cubic MgHfFe4 (F-43m)
functional: optB86b-vdW
density of states within about 0.4 eV of the Fermi level: 0.876 states/eV per atom
spin polarisation near the Fermi level: 0.85 %
largest spin moment on one atom: 1.552 μB

trigonal MgZn2S3 (P31m)
functional: TASK
calculated widest gap near the Fermi level: 4.181 eV
calculated gap between filled and empty levels: 4.181 eV